Crystal; Space group; Case; Method; Remark; Defect formation energy [eV]
Rb2TcF6; P-3m1; neutral Rb interstitial, 27-atom cell, from the pure elements; DFT-r2SCAN; -; -0.08
Pd6CuIn5; C2/m; neutral copper-on-indium antisite (site 1 of 3), supercell size: 24 atoms, reference: pure elements; DFT-r2SCAN; doubtful; 0.87
Y3CuAl3; P-1; neutral vacancy on the aluminum sublattice (next to 2 Al), supercell size: 28 atoms, reference: pure elements; BEEF-vdW; doubtful: it includes the strain energy of another functional's geometry; 1.92
ordered GaTe0.5Se0.5; P-6m2; neutral vacancy on the gallium sublattice (next to 1 Ga and 3 Se), supercell size: 32 atoms, reference: pure elements; DFT (LDA); doubtful: it includes the strain energy of another functional's geometry; 2.65
LiFeTi2O6; R3; neutral Li-on-Ti antisite (6-fold site), 40-atom cell, from the pure elements; r2SCAN+rVV10; "not the ground state; doubtful: it includes the strain energy of another functional's geometry"; 8.13
Mg4YPt2; P42/mnm; neutral Mg-on-Y antisite, 28-atom cell, from the pure elements; DFT-PBEsol; -; 1.16
Ti3GaC; Pm-3m; neutral gallium self-interstitial, supercell size: 40 atoms, reference: pure elements; DFT-PBEsol; -; 3.79
Cu6NbWTe8; P-4m2; neutral tellurium self-interstitial, supercell size: 32 atoms, reference: pure elements; BEEF-vdW; doubtful: it includes the strain energy of another functional's geometry; 2.35
Fe12B5Si; Immm; neutral vacancy on the iron sublattice (14-fold site), supercell size: 36 atoms, reference: pure elements; DFT-PBEsol; -; 2.28
SrPd2Bi; R-3m; neutral vacancy on the strontium sublattice, supercell size: 32 atoms, reference: pure elements; MACE-MPA-0 (machine-learned potential); -; 2.96
HfZr2Ti2N5; I4mm; neutral titanium-on-zirconium antisite (site 2 of 2), supercell size: 50 atoms, reference: pure elements; DFT-r2SCAN; -; 0.02
MoCr4Ir; F-43m; neutral iridium-on-chromium antisite, supercell size: 24 atoms, reference: pure elements; DFT-PBEsol; -; -0.09
Mo4S2Se5Te; Pm; neutral tellurium-on-molybdenum antisite (next to 2 S, 3 Se and 1 Te), supercell size: 24 atoms, reference: pure elements; vdW-DF3-opt2; doubtful: it includes the strain energy of another functional's geometry; 5.22
Ca6Zn5Sn; Immm; neutral vacancy on the zinc sublattice (site 2 of 3), supercell size: 24 atoms, reference: pure elements; DFT-r2SCAN; -; 0.65
Nb5Ge2Sb; I4/mcm; neutral hydrogen in an interstitial position, supercell size: 32 atoms, reference: pure elements; DFT-PBEsol; doubtful: it relaxed to a cell whose proportions differ from the given one's by over 8%; -0.64
Ba3LaAg4; P4/mmm; neutral barium-on-lanthanum antisite, supercell size: 32 atoms, reference: pure elements; DFT-PBEsol; -; 0.16